According to rev-vdW-DF2, the band of the C-H stretch of CH bonded to two C and two Mo (the lower in wavenumber of 2 such; one mode per cell) at the reacting site after the step aniline → NHPh* + H* (aniline dissociates at a bond to H) on bare Mo(110) (1.1 nm² cell) (remark: the product may have lower forms) has a mean length of the bonds involved in the stretch of 1.116 Å.
At the r2SCAN level, Zn on the Ga site next to a missing Ga atom in IGZO (space group P2/m) (with its cations ordered, net spin 2 μB at charge 0 and 1 μB at charge -1) (remark: this method missed its lab check) shows a (0/-1) CTL above the VBM of 0.75 eV and a (0/-1) CTL below the CBM of 1.04 eV.
At the r2SCAN level, an O atom (bonded to 4 Zn; 3.36 Å from the defect) at interstitial H (charge +1; as a hydroxyl; nearest metals Zn at 2.3 Å, Zn at 2.4 Å, Zn at 2.5 Å, Zn at 2.6 Å and Zn at 3.1 Å) in amorphous In-Zn oxide (In:Zn = 1:5) (remark: such values missed their lab check; a learned potential made the glass; the sign means little, as η is near 1) shows a ¹⁷O quadrupolar coupling constant C_Q of -2.04 MHz and an electric field gradient asymmetry parameter of 0.93.
According to HSE06, Ga migration by the vacancy mechanism in zinc-blende AlAs (space group F-43m) (path: the lowest for long-range travel, on Al's site, paired with a vacancy of Al, charge -3) (remark: a rival form or path lies close; not checked against measurements) has a lowest principal value of the elastic dipole difference, saddle point minus orientation-averaged ground state (positive = expansive) of -3.4 eV, an intermediate principal component of the activation elastic dipole, saddle point minus orientation-averaged ground state (positive if it expands the crystal) of -1.4 eV and a maximum eigenvalue of the elastic dipole difference P_saddle − ⟨P_gs⟩, with ⟨ ⟩ the average over orientations (positive = expansive) of 4.4 eV.
According to r²SCAN+rVV10, the reaction Zn-O + NH3 → Zn-NH2 + H-O of one molecule with one Zn-O bond in ZnSnO₃ glass (at the bond with the lowest transition state found) (remark: barely checked against measurements; a learned potential made the glass; probably about 0.2 eV too low, to judge by coupled cluster on molecules; the search is unsure in glasses with a metal; a higher saddle may lie on the way) has an E_act with respect to the molecule's most favorable state next to the bond of 0.59 eV.
At the ωB97M-V/SMD//B3LYP-D4 level, the aqueous cleavage of the Si-Br bond of Si(SiH3)3-Br (a cluster model of silicon after a halogen's etch) by water (2 further explicit waters, in pure water, associative path) (remark: this method missed its lab check; no saddle was found, so a constrained structure stands in for it) shows a free energy of the Si–O bond-forming transition state TS1 relative to the isolated reactants at 25 °C of 25.4 kJ/mol.
According to HISS, C incorporated on the O sublattice next to a H interstitial defect in ordered Hf₀.₅Zr₀.₅O₂ (space group Pc) (on the O site with 2 Hf + 2 Zr neighbours at a mean 2.19 Å, net spin 1 μB at charge -2 and 0 μB at charge -3, in a metastable form at charge -2) (remark: one charge is never the lowest (negative U); such barriers missed their lab check, and real ones can be far lower) has a classical barrier for electron capture at charge state -2 (configuration-coordinate diagram) of 0.77 eV and an electron capture barrier from Marcus theory (initial charge state -2) of 0.77 eV.
According to rev-vdW-DF2, AlCl₃/I-covered γ-TiAl(110) (Al-terminated, 6.6 I/nm²) (1.37 nm² cell) (remark: the surface itself rearranges; may include a further rebuilding of the surface) has a net Bader charge of the adsorbate of -0.08 e, a change in work function due to adsorption of 0.78 eV and a highest harmonic wavenumber of the adsorbate of 554 cm^-1.
According to binary-encounter-Bethe (BEB) theory on G0W0 levels//ωB97X-D3(BJ), gaseous SnS2 (name: tin disulfide) (remark: not checked against measurements) has an energy of the electron-impact ionisation cross-section maximum of 54 eV.
At the HSE06 on r²SCAN geometries level, an O atom (bonded to 2 In and 2 Ga; 2.59 Å from the defect) at an O vacancy (charge +2; the missing O was bonded to 1 In and 2 Ga; nearest metals Ga at 2.2 Å, Ga at 2.3 Å, In at 2.5 Å, Ga at 2.8 Å and Ga at 3.6 Å) in amorphous ternary oxide containing indium and gallium in a mole ratio of 1 to 1 (remark: such values missed their lab check; a learned potential made the glass) shows a ¹⁷O quadrupolar coupling constant C_Q of -2.99 MHz.
At the HISS + one-dimensional multiphonon theory with HSE06 coupling level, Sc on Hf's site next to a vacancy of O in monoclinic HfO2 (space group P21/c) (on the O site with 3 Hf neighbours at a mean 2.08 Å, net spin 0 μB at charge +1 and 1 μB at charge 0, in a metastable form at charge 0) (remark: from an extrapolated curve; near or past the s-wave limit, so it only shows fast capture; such values missed their lab check badly, and real capture can be far faster) shows an electron-capture cross section of the +1 charge state at room temperature, direct multiphonon process of 1.2e-14 cm².
At the r2SCAN level, monoclinic β-Ga₂O₃ (C2/m) with 5.56% of the O atoms replaced by Se (3.2×10²¹ cm⁻³) (periodic array of neutral dopants, site beside 3 Ga (1 of them tetrahedral), at the undoped r2SCAN lattice, no spin-orbit coupling) (remark: not checked against measurements; the valence band edge is ill-defined) shows a theoretical ⟨E_IB⟩ − E_V of the lowest gap impurity band of 0.14 eV, a theoretical impurity band bottom of the lowest in-gap band, above the VBM of -0.34 eV, a theoretical top of the lowest impurity band in the gap above the valence band edge of 0.50 eV, an occupation of the lowest impurity band in the band gap of 100 %, a share on Se of the lowest impurity band in the gap of 26 % and a share on Se's neighbours of the lowest impurity band in the gap of 11 %.